| crystal | space group | case | theory | remark | result |
|---|---|---|---|---|---|
| spinel ZnGa2O4 | - | biaxial ε∥ = +1%, (001) plane | r2SCAN | doubtful | hole conductivity effective mass (directional harmonic mean) 1.611 m_0 |
| CrFe3 | P4/mmm, No. 123 | - | PBEsol | - | theoretical density 8.336 g cm⁻³; avg. NN distance rNN 2.421 angstrom; length of lattice vector a 2.789 angstrom; lattice parameter c 5.623 angstrom; shortest Fe nearest-neighbor distance 2.420 angstrom |
| CaSbS3 | R-3 | - | rev-vdW-DF2 | - | effective mass of electrons 0.84 m_0 |
| TaMo3Se6Te2 | Cm, No. 8 | uniaxially strained by +2% along [100] | rVV10 | - | cell volume per atom 23 A^3/atom |
| C3S8 | P-1, No. 2 | under 1 GPa | HSE06+D3 | - | theoretical bandgap 2.3 eV |
| ScSbSe3 | P21/m, No. 11 | - | LAK | - | hole conductivity effective mass (directional harmonic mean) 0.621 m_0 |
| Mg4Pd3Zn | R-3m, No. 166 | - | PBEsol | - | density of states within about 0.2 eV of the Fermi energy 0.349 states/eV per atom |
| CH7N7O4 | Pc | +1.2% biaxial strain in the (001) plane | r2SCAN+D4 | doubtful | hole conductivity effective mass (directional harmonic mean) 5.025 m_0 |
| ordered Cs0.5K1.5S | P-4m2, No. 115 | - | LDA (VWN) | - | theoretical minimum vertical band gap 1.992 eV |
| Ca2Hf2Ni11Pd | I4/mmm, No. 139 | - | LDA | - | net magnetic moment μ 0.1 μ_B/atom |
| TaMn2P2 | I4/mmm, No. 139 | constrained to the ZrMn2P2 lattice | HSE06 | - | density of states within about 0.2 eV of the Fermi energy 0.505 states/eV per atom |
| AgCu | P4/mmm, No. 123 | uniaxially strained by -2% along [100] | MN12-SX | doubtful: the k-mesh, or the interpolation on it, may be too coarse | density of states within about 0.2 eV of the Fermi energy 0.232 states/eV per atom |